First-principles data

Formula; Space group; Method; Total magnetic moment per atom [μB/atom]
Ac1 H3; No. 225; r²SCAN; 0.00
Al1 K1 Ni2 O6; No. 162; PBEsol; 0.00
YSiBr; P-3m1; r2SCAN+rVV10; 0.00
Ag1 O6 V2; No. 2; r2SCAN+rVV10; 0.00